DFT results

crystal, symmetry, case, method, surface energy σ [J m-2]
InGaAsSb(110) surface, P2221, t_film = 8.6 Å, PET-MAD-S 1.6 (machine-learned potential), 0.48